DFT results

formula	space group	functional	electron mass parallel to the a-axis [mₑ]	m$_e$*[001] [mₑ]	electron effective mass m$_e$* along the b direction [mₑ]
AgAlSnS4	Imma	r2SCAN	0.23	0.24	0.30